Computed values

When InGe (space group P4/mmm) is calculated with RPA@r2SCAN, the mixing enthalpy (reference states: In and Ge, both in space group I4/mmm) is 29.68 meV/atom.